Simulation summary

| crystal | space group | case | method | remark | mean electron mass [m_e] |
|---|---|---|---|---|---|
| ordered Zr0.75Ti0.25O2 | Amm2 | at 8 GPa | DFT (PBEsol) | - | 1.16 |
| gold copper chloride AuCuCl2 | P4/mmm | - | DFT (PBE) | doubtful: the gap is so narrow that the bands may be inverted | 0.32 |
| ordered Zr0.8Ti0.2O2 | R-3m | - | DFT (PBEsol) | - | 2.65 |
| Sc2O2S | I4/mmm | - | DFT (PBEsol) | - | 4.67 |
| Sc2Ge2Se5 | P-3m1 | - | rev-vdW-DF2 | - | 0.24 |
| GaTe | - | sheet | DFT (PBEsol) | - | 0.27 |
| Cu2GaAlTe4 | I-4 | +2.4% uniaxial strain along [100] | DFT (PBE) | - | 0.06 |
| rubidium lithium magnesium fluoride RbLiMgF4 | P4/mmm | at 8 GPa | WC | - | 0.57 |
| rock-salt BaSe | - | - | RPBE | - | 0.42 |
| hafnium zirconium titanium oxide HfZr2TiO8 | Cm | at 12 GPa | DFT (PBE) | - | 0.87 |
| thortveitite (Sc2Si2O7) | C2/m | -1% biaxial strain in the (001) plane | DFT (PBEsol) | - | 1.94 |
| SnSi5C6 | R3 | (0001) in-plane biaxial strain of +1.6%, no out-of-plane cell relaxation | PBE+D3(BJ) | doubtful | 0.33 |
| GeBi2SeTe3 | R3m | - | r2SCAN meta-GGA | - | 0.17 |
| ordered W0.25Mo0.75O3 | Pm | -2.4% [100] uniaxial strain | DFT (PBEsol) | - | 0.58 |
| cesium lithium gallium chloride Cs2LiGaCl6 | P4/mmm | - | DFT (PBEsol) | - | 0.63 |
| ZrGeO4 | Pmn21 | biaxial ε∥ = +1.5%, (100) plane | AM05 | - | 0.37 |
| lithium gallium sulfide LiGaS2 | P21 | - | DFT (PBE) | - | 0.39 |
| indium gallium phosphide InGa2P3 | R3 | at 1.5 GPa | revPBE | - | 0.10 |
| demicheleite-(Cl) (BiSCl) | - | - | r2SCAN+D3(BJ) | - | 0.66 |
| ferroelectric LiNbO3 | R3c | -2% uniaxial strain along [1-100] | AM05 | doubtful | 1.35 |
| InGa2B2As5 | I-4m2 | - | LAK | - | 0.10 |
| ZrTi3O8 | P2/m | - | DFT (PBEsol) | doubtful | 0.97 |
| TiSi3O8 | P3m1 | +4.5% biaxial strain in the (10-10) plane | DFT (PBEsol) | doubtful | 5.56 |
| Zn3SSeTe | P3m1 | biaxial ε∥ = -0.75%, (0001) plane | DFT (PBE) | doubtful: the gap is so narrow that the bands may be inverted | 0.09 |
| bütschliite K2CaC2O6 | - | biaxial ε∥ = +3%, (0001) plane | PBEsol+D3 | - | 0.98 |
| ScGaAlN3 | I4mm | -3% biaxial strain in the (001) plane | MS2 | doubtful | 0.26 |
| GeC2O6 | C222 | - | mBJ | - | 0.69 |
| aluminum niobium oxide AlNbO4 | P-4m2 | at 10 GPa | GLLB-SC | doubtful | 1.04 |
| GeSiO4 | I-4m2 | - | DFT (PBE) | - | 0.36 |
| strontium zirconium titanium oxide Sr2ZrTiO6 | P4/mcc | - | PBE+U | - | 0.77 |
| BaPbSn2O6 | I4mm | on the lattice of BaPbTi2O6 | DFT-LDA | - | 0.27 |
| Sr2AlTaO6 | P4/mmm | - | PW91 | - | 0.42 |